crystal	system	method	remark	gallium-71 quadrupolar coupling C_Q [MHz]	asymmetry η_Q of the quadrupole coupling tensor
amorphous Ga-Zn oxide (Ga:Zn = 5:1)	Ga atom (bonded to 4 O at 1.81 to 1.87 Å), defect-free, quenched sample 8	DFT-r2SCAN	such values missed their lab check; a learned potential made the glass	12.1	0.71